DFT results

[DFT-r2SCAN] Ta2GaC MAX phase, under biaxial strain of +2.4% in the (0001) plane: unit-cell edge length a = 3.181 Å, c = 13.23 Å, calculated density = 12.70 g/cm³, mean nearest-neighbour (NN) spacing = 2.344 Å, shortest Ta–neighbor distance in the first coordination shell = 2.192 Å, longest center-to-vertex distance in the Ta coordination polyhedron = 2.192 Å; vs observed: unstrained Ta2GaC (MAX phase, P63/mmc): a = 3.1, c = 13.57 Å; unstrained Ta2GaC (P63/mmc): density 13.05 g/cm³ (theoretical density from lattice parameters)
[DFT-r2SCAN] cubic HfFeIrIn (space group F-43m, cubic): unit-cell edge length a = 6.343 Å, calculated density = 14.09 g/cm³, mean nearest-neighbour (NN) spacing = 2.746 Å
[DFT-HSE06] BaAg2GeSSe3 (space group P1), +2% uniaxial strain along [100]: unit-cell edge length a = 6.626 Å, lattice constant b = 6.514 Å, c = 6.566 Å, calculated density = 5.383 g/cm³, mean nearest-neighbour (NN) spacing = 2.502 Å, shortest S–neighbor distance in the first coordination shell = 2.229 Å
[DFT-r2SCAN] trigonal CdZn5S4Se2 (space group P3m1, trigonal), P = 2 GPa: unit-cell edge length a = 3.887 Å, c = 19.21 Å, calculated density = 4.794 g/cm³, mean nearest-neighbour (NN) spacing = 2.343 Å, shortest Se–neighbor distance in the first coordination shell = 2.409 Å, longest center-to-vertex distance in the Se coordination polyhedron = 2.607 Å